DFT results

Task: estimate the PBEsol+D3(BJ) result for LiLaPbP2 in Pmmm (remark: doubtful: it includes the strain energy of another functional's geometry).
Answer: ΔEf -0.75 eV per atom

Task: estimate the MACE-MPA-0 (machine-learned potential) result for hexagonal Hf4Al3C6 in P6_3/mmc.
Answer: V/N 12.1 Å³/atom

Task: estimate the LDA result for trigonal InGaSb2 in P3m1 (+3% shear, axes [11-20] and [1-100]).
Answer: min. optical phonon freq. at Γ (imag. as negative) 30.76 cm^-1

Q: What does PBE+D3(BJ) give for orthorhombic CdMgZn2Te4 in Pmm2 (+4.5% uniaxial deformation along [010])?
A: The calculated lowest direct band-gap energy E_dir is 1.203 eV.